First-principles data

At the MVS level, the orthorhombic FrRb₄H₅(100) surface in Immm, orthorhombic (6.4 Å slab) shows an ionization energy of 3.19 eV.
At the r²SCAN+SOC level, the rhombohedral Sr₂CuO₂Br(11-20) surface in R-3m, rhombohedral (6.0 Å slab) shows an ionization energy of 3.22 eV.
At the LDA level, the orthorhombic CaH₂F₄(010) surface in Fddd, orthorhombic (5.0 Å slab) shows an ionization energy of 9.16 eV.
According to HSE06, the monoclinic Sc₃MoN₄(110) surface in P2/c, monoclinic (7.9 Å slab) has an ionization energy of 2.81 eV.
According to HISS, the orthorhombic SnGeSSe(100) surface in Pmmn, orthorhombic (4.0 Å slab) has an ionization energy of 5.43 eV.
At the PBEsol+D3 level, the rhombohedral Mg₂Cd₃S₃Se₂(11-20) surface in R3m, rhombohedral (6.2 Å slab) shows an ionization energy of 5.69 eV.
According to TM, the orthorhombic Mg₂Cd₃Te₅(100) surface in Imm2, orthorhombic (6.9 Å slab) has an ionization energy of 5.51 eV.
At the r²SCAN+D3(BJ) level, a two-dimensional (2D) nanosheet of monoclinic Mo₂S₃Te in P2/m, monoclinic (3-layer-thick film) (remark: doubtful) shows an ionization energy of 5.54 eV.
According to TASK, a (100) slab of CaAl₂Se₄ (film thickness ~7 Å, plane indexed on the ordered lattice) has an ionization energy of 6.65 eV.
At the PBEsol level, the rhombohedral Cs₄ZnAs₂(11-20) surface in R-3m, rhombohedral (12.3 Å slab) shows an ionization energy of 2.33 eV.
According to r²SCAN, the orthorhombic TlIn₄I₅(100) surface in Immm, orthorhombic (9.6 Å slab) has an ionization energy of 5.12 eV.
At the SOGGA level, the tetragonal Hg₄ZnS₅(100) surface in I-4m2, tetragonal (4.1 Å slab) shows an ionization energy of 5.39 eV.
According to r²SCAN, the hexagonal BaCuBi(11-20) surface in P-6m2, hexagonal (4.6 Å slab) has an ionization energy of 3.04 eV.
At the LDA level, the monoclinic ScMoO₄F(001) surface in C2/m, monoclinic (14.8 Å slab) shows an ionization energy of 9.21 eV.
According to r²SCAN, the rhombohedral Ca₂AsI(11-20) surface in R-3m, rhombohedral (6.5 Å slab) has an ionization energy of 3.72 eV.
At the HSE06@PBE level, the cubic SnO₂(001) surface in Fd-3m, cubic (9.0 Å slab) shows an ionization energy of 7.54 eV. Experiment gives SnO2 (P42/mnm) an ionisation energy of 7.9 eV.
According to LDA, the trigonal Cd₂HgSSe₂(11-20) surface in P3m1, trigonal (10.6 Å slab) has an ionization energy of 5.63 eV.
According to r²SCAN, the trigonal InBP₂(11-20) surface in P3m1, trigonal (5.4 Å slab) has an ionization energy of 4.98 eV.
At the r²SCAN level, the tetragonal PbSe₂(100) surface in I4/mcm, tetragonal (6.4 Å slab) shows an ionization energy of 5.04 eV.
At the PBEsol level, the tetragonal Li₂SrGeS₄(100) surface in I-42m, tetragonal (6.5 Å slab) shows an ionization energy of 6.58 eV.
At the PBEsol level, the (001) surface of LaSeO3F in P21/m (6.7 Å film) shows an ionization energy of 5.95 eV.
According to SCAN, the orthorhombic Mg₂SSe(010) surface in Pmmn, orthorhombic (21.3 Å slab) has an ionization energy of 5.21 eV.
At the PBEsol level, the monoclinic IrSiTe(010) surface in P2₁/c, monoclinic (6.3 Å slab) shows an ionization energy of 4.85 eV.
According to HLE16, the tetragonal LuPO₄(001) surface in I4₁/a, tetragonal (13.7 Å slab) has an ionization energy of 9.02 eV.
At the LDA level, the orthorhombic HPN₂(100) surface in P2₁2₁2₁, orthorhombic (9.3 Å slab) shows an ionization energy of 6.18 eV.
At the r²SCAN level, the trigonal SrBeSbH(11-20) surface in P3m1, trigonal (4.2 Å slab) shows an ionization energy of 4.43 eV.
At the HISS level, the (010) surface of KGeF2Cl in P21/m (5.9 Å film) shows an ionization energy of 7.11 eV.
At the r²SCAN+D4 level, the trigonal HgBi₂(11-20) surface in P-3m1, trigonal (9.0 Å slab) shows an ionization energy of 4.26 eV.
At the HSE12s level, the trigonal BeZnTe₂(11-20) surface in P3m1, trigonal (10.3 Å slab) shows an ionization energy of 5.79 eV.
At the PBEsol level, the tetragonal MgCu₂SiS₄(100) surface in I-42m, tetragonal (10.8 Å slab) shows an ionization energy of 5.78 eV.
At the PBEsol+D3(BJ) level, a two-dimensional (2D) nanosheet of monoclinic TeAsI in P2₁/m, monoclinic (2-layer-thick film) shows an ionization energy of 5.44 eV.
At the HSE06@PBE level, the rhombohedral AgF₂H(11-20) surface in R-3m, rhombohedral (9.2 Å slab) shows an ionization energy of 7.48 eV.